DFT results

formula	symmetry	system	theory	remark	electron affinity χ [eV]	expt.
As	P-3m1	nanosheet, 1 monolayer	rVV10	-	3.90	-
S4Se2TiZr2	Cm	nanosheet, 2-layer slab	optB88-vdW	-	5.65	-
K2CdO2	Pbcn	(010) surface, 6.1 Å film	DFT-PBEsol	doubtful: the cells may differ in a second way, such as a distortion that only some of them made, so their differences needn't come from the stated change	1.88	-
AsF5ORb2	I4mm	(100) surface plane, film thickness 11.8 Å	N12	-	2.65	-
Cs3ClBr2	P-3m1	(10-10) surface, 13.0 Å film	vdW-DF3-opt2	-	2.22	-
Cd3Hg2SeTe4	Imm2	(100) surface plane, film thickness 6.8 Å	vdW-DF3-opt2	-	4.39	-
BiCaClO2	P2_1/m	(010) surface plane, film thickness 4.1 Å	DFT-PBEsol	-	2.96	-
Sb4Se3Te3	Cm	sheet, 1 layer	r²SCAN+rVV10	doubtful	4.51	-
rock-salt SnTe	Fm-3m	(11-20) surface, 17.8 Å film	DFT (r2SCAN)	-	4.02	SnTe (cubic, Fm-3m): electron affinity = 4.5 eV (298 K)
PbCdSe2	P63mc	(10-10) surface, 3.7 Å film	DFT (r2SCAN)	-	3.73	-
Ni3O6Tl	C2/m	(010) surface plane, film thickness 16.9 Å	hybrid DFT (HSE06)	-	5.12	-
AlGaP2	R-3m	(11-20) surface plane, film thickness 9.6 Å	r²SCAN+D4	-	4.25	-
AgCdInSe3	Cm	(010) surface, 4.3 Å film	hybrid DFT (HSE06)	-	3.67	-
BaSeSrTe	R3m	(11-20) surface plane, film thickness 4.6 Å	DFT-PBEsol	-	2.06	-
Te2V	R3m	nanosheet, 4-layer slab	r²SCAN+rVV10	doubtful	5.07	-
GeTe	P2_12_12_1	nanosheet, 2-layer slab	DFT (LDA)	-	4.26	GeTe (R3m): electron affinity = 4.2 eV (2e+20 carriers per cm³, from Al-Al2O3-GeTe junction, tunnelling)
Ge4Se2SnTe3	R3m	(11-20) surface plane, film thickness 8.3 Å	hybrid DFT (HSE06)	-	3.94	-
N2ScY	I4_1/amd	(001) surface plane, film thickness 11.6 Å	TASK	-	1.88	-
In2N3Sc	Immm	(010) surface plane, film thickness 4.6 Å	DFT-PBEsol	-	3.63	-
S2Sc2Te	Immm	(010) surface plane, film thickness 12.6 Å	DFT (r2SCAN)	-	4.19	-
Ge3Si	I-42d	(110) surface plane, film thickness: 4.0 Å, termination: H	DFT-PBEsol	-	2.91	-
Cs2Sb	Pnma	(110) surface plane, film thickness 8.8 Å	DFT-PBEsol	-	1.50	-
Cs2PdS2	Cmc2_1	(110) surface plane, film thickness 10.6 Å	hybrid DFT (HSE06)	-	1.05	-
LiLuS2	I4_1/amd	(101) surface plane, film thickness 9.5 Å	r²SCAN+D3(BJ)	-	3.18	-